## SrMnSi3O9 (P-6c2)
PBE+U results
E_form: -2.99 eV/atom

## Mn3NPt (P-4m2), (001) plane strained biaxially by -3.6%, remaining dimensions unchanged
DFT (PBEsol) results
magnetization M: 0.00 Bohr magnetons per atom